Simulation summary

Pt₂Bi₃ in R3̄, (112̄0) surface plane / DFT (r2SCAN) / surface energy σ 0.67 J m⁻²
α-Sr₂V₂O₇ in P1̄, (010) surface plane / DFT (r2SCAN) / surface energy σ 0.44 J m⁻²
KPb12MoS14 in R-3, (10-11) surface / r2SCAN+rVV10 / surface energy σ 0.45 J m⁻²
Ca2NiCuAs2 in P-6m2, (11-24) surface, no spin / r2SCAN+rVV10 / surface energy σ 1.19 J m⁻²